Computed values

* GdMo₅O₈ (space group P2₁/c): r2SCAN+U ρ 7.15 g/cm^3, formation energy ΔEcp relative to the most competing phases 200 meV/atom
* PdCu₂Sb₂ (space group Pmn2₁): r2SCAN+rVV10 ρ 8.48 g/cm^3, formation energy ΔEcp relative to the most competing phases 32 meV/atom, cohesive energy of the solid 3.84 eV/atom, DOS at the Fermi level 0.37 per eV per atom
* CuMgAlTe₃ (space group P2₁): r2SCAN+rVV10 ρ 4.74 g/cm^3, formation energy ΔEcp relative to the most competing phases 25 meV/atom, cohesive energy of the solid 3.45 eV/atom
* ZrTi2Si (space group I41/amd): r2SCAN ρ 5.06 g/cm^3, formation energy ΔEcp relative to the most competing phases 18 meV/atom, cohesive energy of the solid 5.54 eV/atom, DOS at the Fermi level 0.72 per eV per atom
* ZnMn₂SiS₅ (space group I4/mmm): r2SCAN+rVV10 ρ 3.42 g/cm^3, formation energy ΔEcp relative to the most competing phases 268 meV/atom, cohesive energy of the solid 3.91 eV/atom
* Sc₃Co₄Pd₂In₃ (space group I4/mmm): r2SCAN ρ 8.01 g/cm^3, formation energy ΔEcp relative to the most competing phases 48 meV/atom, cohesive energy of the solid 4.33 eV/atom, DOS at the Fermi level 0.37 per eV per atom
* RuRhInSb₄ (space group P4mm): r2SCAN+rVV10 ρ 8.38 g/cm^3, formation energy ΔEcp relative to the most competing phases 245 meV/atom, cohesive energy of the solid 3.89 eV/atom, DOS at the Fermi level 0.39 per eV per atom
* RuIrSe4 (space group Pmn21): r2SCAN+rVV10 ρ 8.92 g/cm^3, formation energy ΔEcp relative to the most competing phases 11 meV/atom, cohesive energy of the solid 4.65 eV/atom
* ordered Sr₁.₅Ca₀.₅H₃F (space group Pm): r2SCAN ρ 3.33 g/cm^3, formation energy ΔEcp relative to the most competing phases 22 meV/atom, cohesive energy of the solid 3.47 eV/atom
* Ba₃ScPtBi₄ (space group C2/m), no spin: r2SCAN ρ 7.36 g/cm^3, cohesive energy of the solid 3.70 eV/atom, DOS at the Fermi level 0.118 per eV per atom
* ZnZrN (space group P3): r2SCAN ρ 7.23 g/cm^3, formation energy ΔEcp relative to the most competing phases 93 meV/atom, cohesive energy of the solid 5.19 eV/atom, DOS at the Fermi level 0.22 per eV per atom
* Co₂HfSnO₆ (space group P3̄m1): r2SCAN+U+rVV10 ρ 7.25 g/cm^3, formation energy ΔEcp relative to the most competing phases 220 meV/atom, DOS at the Fermi level 0.25 per eV per atom